Simulation summary

Compound, Symmetry, Case, Theory, Remark, Result, measured
Mg2Cd3SeTe4, "I-4m2, tetragonal", at 4 GPa, r²SCAN, -, lattice parameter a 4.470 Å; lattice parameter c 30.43 Å; density 5.327 g/cc; mean nearest-neighbour distance 2.685 Å; smallest first-neighbour distance of selenium 2.548 Å; d_max from Se to its first coordination shell 2.548 Å, -
Ga4GeSb2Se, I-42m, -, r²SCAN, -, computed minimum direct band gap 0.327 eV, -
TiCdN2, "R-3m, rhombohedral", -, r²SCAN, -, formation energy from the elements -0.75 eV atom⁻¹, -
BaKOH, "P4/nmm, tetragonal", -, GGA-PBEsol, -, electron effective mass 0.56 m0, -
SnMn3, "Pm-3m, cubic", -, MS-PBEl, not the ground state, formation energy from the elements 0.05 eV atom⁻¹, -
Mg3BN3, P63/m, -, r²SCAN, -, lattice parameter a 6.028 Å; lattice parameter c 4.465 Å; density 2.972 g/cc; mean nearest-neighbour distance 1.737 Å; smallest first-neighbour distance of nitrogen 1.501 Å; d_max from N to its first coordination shell 1.501 Å, "Mg3BN3 (tetragonal, high-pressure phase): density = 2.75 g/cm³"
SiGe, "C2/m, monoclinic", -, HISS, -, computed minimum direct band gap 1.692 eV, -
LaSr2NaTe4, "P2/m, monoclinic", -, PBEsol+D3, -, formation energy from the elements -1.61 eV atom⁻¹, -